{"formula": "rutile TiO2 with 1 Ti replaced by Sc and 1 interstitial lithium in a supercell of 16 formula units", "case": "most favorable arrangement found, P1 symmetry, no external stress", "xc": "r2SCAN+rVV10", "remark": "not checked against measurements; the rutile cell can't hold a distortion that may lower it", "effective coordination number of Sc": 6, "largest displacement of Sc from its ideal site [Å]": 0.10, "largest displacement of O from its ideal site [Å]": 0.24, "mean bond length of Li [Å]": 1.936, "shortest bond of Li [Å]": 1.817, "effective coordination number of Li": 5}